Simulation summary

compound & symmetry & functional & result \\
\hline
HfTa2Ga2 & P4/mbm & r2SCAN & hafnium electric field gradient (V_zz) -2.61 ×10²¹ V/m²; asymmetry parameter η of the Hf EFG tensor 0.00; Hf quadrupolar coupling magnitude 213 MHz; maximum hafnium nuclear quadrupole resonance (NQR) frequency 45.6 MHz; tantalum electric field gradient (V_zz) -6.53 ×10²¹ V/m²; asymmetry parameter η of the Ta EFG tensor 0.43 \\
In1 O1 Sb1 Sc4 & Cmcm & r2SCAN & minimum Sc–O interatomic distance 2.15 angstrom; minimum Sc–In interatomic distance 2.96 angstrom; minimum Sc–Sb interatomic distance 2.98 angstrom \\